With MS-PBEl, we obtain for NaInGeO4 (space group I-4) a calculated electronic band gap of 3.0 eV.
With PET-MAD-S 1.6 (machine-learned potential), we obtain for Zn6S5Se (space group Pmm2) an E_form of -1.0 eV per atom.
With DFT-LDA, we obtain for TlCsGeCl5Br (space group Imm2) a calculated min. direct gap of 1.536 eV.
Calculations on Mg3HgZn2S2Se4 (space group P1) with r2SCAN meta-GGA (remark: doubtful) yield a hole conductivity effective mass (directional harmonic mean) of 0.446 mₑ.
Calculations on CuZr2As4 (space group P-4m2) with HSE06 hybrid DFT (remark: without LO-TO splitting) yield a highest phonon wavenumber at q = 0 (without LO–TO splitting) of 230 cm^-1.
Calculations on Zn3Pt2Sr (space group P6/mmm) with MS-PBEl yield a N(E) within ~0.2 eV of EF of 0.340 states/eV per atom.
Calculations on Cd3Zn3S4Te2 (space group P3m1) with r2SCAN meta-GGA (remark: without LO-TO splitting) yield a highest phonon wavenumber at q = 0 (without LO–TO splitting) of 327 cm^-1.
With modified Tersoff (force field), we obtain for hexagonal diamond Si (+4.5% shear strain between [1-100] and [0001]) a lowest zone-centre optic mode frequency (negative when imaginary) of 170.0 cm^-1.
With r2SCAN-L, we obtain for Ag4Cu2Ga (space group I4/mmm) a N(E) within ~0.2 eV of EF of 0.272 states/eV per atom.
With r2SCAN meta-GGA, we obtain for Al2In3P3Sb2 (space group R3m) an E_form of -0.3 eV per atom.
With HSE06 hybrid DFT, we obtain for B2 AlRu (space group Pm-3m) (-4.5% uniaxial strain along [111]) a lowest zone-centre optic mode frequency (negative when imaginary) of 302.0 cm^-1.
With r2SCAN meta-GGA, we obtain for Zn4Be2S5Se (space group P3m1) a static dielectric constant of 8.
Calculations on AuCsFr2F6 (space group Fm-3m) with DFT (PBEsol) yield an E_form of -2.0 eV per atom.
With HSEsol, we obtain for La2Rh3Ge (space group R-3m) (-4.5% biaxial strain in the (0001) plane, other dimensions held) a N(E) within ~0.2 eV of EF of 0.397 states/eV per atom, an energy relative to the unstrained structure of 76.76 meV atom⁻¹ and an average in-plane stress (σxx + σyy)/2 (tensile > 0) of -16.90 GPa.
With r2SCAN meta-GGA, we obtain for Sc2MgSeSTe2 (space group P1) a hole conductivity effective mass (directional harmonic mean) of 1.552 mₑ.
With DFT (PBEsol), we obtain for Au5Co (space group Cmmm) (remark: not the ground state) a volume of 16 A^3/atom.